crystal & system & theory & remark & absolute height of the 1st of 2 peaks in the oxygen K-edge absorption spectrum [Mb] & O K-edge XANES peak height (absolute cross section, 2nd of 2 peaks) [Mb] \\
\hline
amorphous In-Ga-Zn oxide (In:Ga:Zn = 1:1:2) & O atom (neighbours Zn at 1.89 Å (which has 4 O), Zn at 1.93 Å (4 O), Zn at 2.04 Å (4 O), Zn at 2.40 Å (5 O)), defect-free, quenched sample 2, 1 eV broadening, energy scale calibrated to ZnO's measured peak & r²SCAN with half a core hole & not checked against measurements; a learned potential made the glass & 1.41 & 0.60 \\